Calculated properties

Crystal & System & Method & Remark & Work function shift ΔΦ on coating [eV] \\
\hline
bare Pt(111) & ordered monolayer of the phosphonic acid C6H2F5O3P (R-PO(OH)2 → RPO3H* + ½ H2, R = pentafluorophenyl), 3.75 molecules per nm², 2 per cell & BEEF-vdW on rev-vdW-DF2 geometries & this kind of calculation missed its lab check; such changes were mostly too negative; includes a rearrangement of the surface & -0.25 \\